DFT results

compound & symmetry & theory & volume per atom [Å³ per atom] \\
\hline
Sn5S6 & C2/m & HSE06 & 27 \\
Mg$_2$HgZnSe$_4$ & Cm & r²SCAN & 26 \\